When Mn$_3$O$_4$F$_2$ in P-1, triclinic is calculated with r2SCAN+U, the largest spin moment within a sphere is 3.40 μB.
When CoGeIrO$_6$ in P-31c, trigonal is calculated with r2SCAN+U, the largest spin moment within a sphere is 2.61 μB and the best other order less best altermagnet is -70 meV per magnetic atom.
When Na4Fe2O5 in P21/c is calculated with r2SCAN+U, the largest spin moment within a sphere is 3.64 μB and the best other order less best altermagnet is -0.4 meV per magnetic atom.
When FeMoSbO6 in P42nm is calculated with r2SCAN+U, the largest spin moment within a sphere is 3.40 μB and the best other order less best altermagnet is -10 meV per magnetic atom.
We ran r2SCAN on Hf$_3$CoGa$_3$ in C2/m, monoclinic and found that its largest spin moment within a sphere is 0.94 μB.
We ran r2SCAN on YFeB$_4$ in Pbam, orthorhombic and found that its largest spin moment within a sphere is 1.62 μB, its mean spin splitting in the top 1 eV of filled states is 0.040 eV, its mean spin splitting in the bottom 1 eV of empty states is 0.042 eV and its best other order less best altermagnet is 0.4 meV per magnetic atom.
We ran r2SCAN+rVV10 on FrGdSe$_2$ in R-3m, rhombohedral and found that its largest spin moment within a sphere is 6.99 μB.
We ran r2SCAN on Y$_{10}$FeCd$_3$ in P6$_3$/mmc, hexagonal and found that its largest spin moment within a sphere is 1.93 μB.
We ran r2SCAN on Hf$_2$MnAu in P4/mmm, tetragonal and found that its largest spin moment within a sphere is 3.23 μB.
When MgNiTi2O6 in R3 is calculated with r2SCAN+U, the largest spin moment within a sphere is 1.69 μB.
When TiCoPt in Cmcm, orthorhombic is calculated with r2SCAN, the largest spin moment within a sphere is 1.40 μB.
When V2Fe5 in I4/mmm is calculated with r2SCAN, the largest spin moment within a sphere is 2.83 μB.
When Co$_2$P$_3$O$_{10}$ in P-1, triclinic is calculated with r2SCAN+U, the largest spin moment within a sphere is 2.92 μB.
We ran r2SCAN on ScFePt$_2$ in P4/mmm, tetragonal and found that its largest spin moment within a sphere is 3.05 μB.
When Rh2O3(II)-type diiron trioxide is calculated with r2SCAN+U, the largest spin moment within a sphere is 3.90 μB, the mean spin splitting in the top 1 eV of filled states is 0.043 eV and the mean spin splitting in the bottom 1 eV of empty states is 0.016 eV. Measurements on Fe2O3 (α, R-3c) find an ordered moment of 4.9 μB (for Fe, 4.2 K).
When Rh$_2$CrGa in I4/mmm, tetragonal is calculated with r2SCAN, the largest spin moment within a sphere is 2.77 μB.
We ran r2SCAN+U on FeRuO$_4$ in P2$_1$/c, monoclinic and found that its largest spin moment within a sphere is 3.92 μB, its mean spin splitting in the top 1 eV of filled states is 0.075 eV, its mean spin splitting in the bottom 1 eV of empty states is 0.082 eV and its best other order less best altermagnet is 6.6 meV per magnetic atom.
We ran r2SCAN on VPt9In2 in P4/mmm and found that its largest spin moment within a sphere is 1.31 μB.
We ran r2SCAN on BaCoNiP$_2$ in I-4m2, tetragonal and found that its largest spin moment within a sphere is 1.27 μB.
We ran r2SCAN+U on beta-BaVSi$_2$O$_7$ and found that its largest spin moment within a sphere is 0.70 μB.
We ran r2SCAN on CuFe(NO)(CN)$_5$ in I4mm, tetragonal and found that its largest spin moment within a sphere is 0.73 μB.
When CeIrSb in Pnma is calculated with r2SCAN, the largest spin moment within a sphere is 0.79 μB and the best other order less best altermagnet is -4.3 meV per magnetic atom.
When MgMnCo$_2$C in P4/mmm, tetragonal is calculated with r2SCAN, the largest spin moment within a sphere is 2.78 μB.
We ran r2SCAN on CaCoH$_3$ in Pm-3m, cubic and found that its largest spin moment within a sphere is 1.40 μB.
We ran r2SCAN+rVV10 on UBrClF in R3m and found that its largest spin moment within a sphere is 2.49 μB.
When MnRhIr$_2$ in I-4m2, tetragonal is calculated with r2SCAN, the largest spin moment within a sphere is 3.62 μB.
We ran r2SCAN on Ti$_5$AuGa$_2$ in I4/mcm, tetragonal and found that its largest spin moment within a sphere is 0.77 μB, its mean spin splitting in the top 1 eV of filled states is 0.037 eV, its mean spin splitting in the bottom 1 eV of empty states is 0.045 eV, its largest spin polarisation of a current is 30 % and its best other order less best altermagnet is 6.8 meV per magnetic atom.
We ran r2SCAN on UPt$_2$ in Cmcm, orthorhombic and found that its largest spin moment within a sphere is 1.90 μB.
When Sc$_2$ZnSn in P4/mmm, tetragonal is calculated with r2SCAN, the largest spin moment within a sphere is 0.36 μB.
When NaPu2F6 in I4/mmm is calculated with r2SCAN+U, the largest spin moment within a sphere is 4.81 μB.
When KMnICl$_2$ in P2$_1$/m, monoclinic is calculated with r2SCAN+U+rVV10, the largest spin moment within a sphere is 4.33 μB.
When MnAl$_2$I$_6$Br$_2$ in C2/m, monoclinic is calculated with r2SCAN+U+rVV10, the largest spin moment within a sphere is 4.62 μB.